Al5As2Sb3 (space group I-4m2, tetragonal), neutral vacant As site (Va_As), calculated in a cell of 30 atoms by DFT-PBEsol → calculated energy gap between occupied and unoccupied states 0.000 eV
monoclinic HfO2 (space group P21/c), Cu substituting for Hf, 1 in 8 by DFT-PBEsol → calculated energy gap between occupied and unoccupied states 0.164 eV
SnSi3Ge4 (space group P1, triclinic) by TPSS → calculated energy gap between occupied and unoccupied states 0.086 eV
Cd3Hg2Se2Te3 (space group R3m, rhombohedral) by PBEsol+D3 → calculated energy gap between occupied and unoccupied states 0.000 eV
In4GaAs5 (space group Cm, monoclinic) by r2SCAN+rVV10 → calculated energy gap between occupied and unoccupied states 0.051 eV
SnSiGe2 (space group P-4m2, tetragonal), P on the Ge site (P_Ge), 1 of 16 replaced by DFT-PBEsol → calculated energy gap between occupied and unoccupied states 0.000 eV
Ga3As2Sb (space group I-4m2, tetragonal) by DFT-r2SCAN → calculated energy gap between occupied and unoccupied states 0.149 eV
SnTe (space group R-3m, rhombohedral), at a (0001) biaxial strain of +0.75% by AM05 → calculated energy gap between occupied and unoccupied states 0.019 eV
Si4Ge3Sn (space group R3m), Bi substituting for Sn, 1 in 4 by DFT-r2SCAN → calculated energy gap between occupied and unoccupied states 0.000 eV
SnMoS4 (space group P-6m2, hexagonal), neutral vacant Mo site (Va_Mo), calculated in a cell of 24 atoms by DFT (LDA) → calculated energy gap between occupied and unoccupied states 0.000 eV
Ba2ZnN2 (space group Immm), C substituting for N, under -1% of biaxial strain in the (100) plane, 10% C by PBE+D3 → calculated energy gap between occupied and unoccupied states 0.000 eV
Ba3Zr2HfO9 (space group P-3m1, trigonal), Sr on the Ba site (Sr_Ba) (site 2 of 2), 1 of 6 replaced by HSE06@PBE → calculated energy gap between occupied and unoccupied states 5.102 eV
In2AlN3 (space group P3m1, trigonal), Pb on the Al site (Pb_Al), 1 of 4 replaced by DFT-PBEsol → calculated energy gap between occupied and unoccupied states 0.000 eV
SnGeO4 (space group Cmmm, orthorhombic), Sb on the Ge site (Sb_Ge), 1 of 4 replaced by DFT-PBE → calculated energy gap between occupied and unoccupied states 0.000 eV
YNbO4 (space group P2_1, monoclinic), neutral vacant Nb site (Va_Nb), calculated in a cell of 24 atoms by HSE06@PBE → calculated energy gap between occupied and unoccupied states 2.474 eV, total spin magnetic moment of the cell 3 μB, maximum atom-resolved spin moment 0.383 μB
Si3Ge2C3 (space group Cmm2, orthorhombic) by DFT-PBEsol → calculated energy gap between occupied and unoccupied states 0.000 eV